Simulation summary

DFT (r2SCAN) predicts that CdMnCrS4 (Imma) has a Bader volume averaged over Cd sites of 20.1 Å3, a Bader volume averaged over Mn sites of 10.4 Å3, a Bader volume averaged over Cr sites of 9.9 Å3 and a Bader volume averaged over S sites of 24.5 Å3.

DFT (r2SCAN) gives La3GaO6 (Cmc21) a B/G of 2.64, a longitudinal sound velocity of 5.53 km/s, a shear wave velocity of 2.77 km/s, an average speed of sound of 3.11 km/s, a characteristic Debye temperature Θ of 369 K and a minimum lattice thermal conductivity of 0.98 W/mK.

DFT (r2SCAN) gives LaAu4Ga4 (P42/nmc) a mean Bader effective charge Q_B of La of 1.68 e, a mean Bader effective charge Q_B of Au of -0.89 e and a mean Bader effective charge Q_B of Ga of 0.47 e.

r²SCAN+rVV10 predicts that Ba(OH)2·H2O (Pmc21) has a n(Ba 5p) per atom summed over filled states of 5.9, a centre of gravity of the occupied Ba 5p states with respect to the top of the valence band of -10.12 eV, a n(O 2p) per atom summed over filled states of 5.2, a centre of gravity of the occupied O 2p states with respect to the top of the valence band of -2.34 eV, a n(H 1s) per atom summed over filled states of 0.3 and a centre of gravity of the occupied H 1s states with respect to the top of the valence band of -5.78 eV.

DFT (r2SCAN) gives Ca3Pd2P4 (C2/m) a ΔE_f of -1.09 eV atom⁻¹.

r²SCAN+U shifted to the HSE06 gap predicts that CuCoAlO4 (P4122) has a computed blueshift of the absorption onset from the bandgap of 0.14 eV, a lowest photon energy with direct absorption coefficient α_dir ≥ 10 μm⁻¹ of 2.21 eV, a 589 nm absorption coefficient due to k-conserving transitions of 6.9 per μm and a photovoltaic efficiency limit of a 0.5 μm film from direct optical transitions of 23.3 %.

DFT (r2SCAN) predicts that the 121Sb Mössbauer parameters of Ni3Sb2Se2 (C2/m) has an isomer shift at Sb nuclei (InSb standard) of -0.96 mm/s, an electric quadrupole interaction parameter eQV_zz for antimony of -5.70 mm/s, a V_zz(Sb) of 13.0 ×10²¹ V/m² and a (V_xx − V_yy)/V_zz at the Sb site of 0.56.

DFT (r2SCAN) gives La2Pt4CuP3 (P-4m2) an interband ε_2 at 3 eV of 13 and an interband ε_2 at 5 eV of 8.3.